DFT results

- ZnSnP2(100)/ZnSnAs2(100) interface, coincidence cell 2: r2SCAN+rVV10 smallest atom-to-atom distance between the two slabs 2.33 Å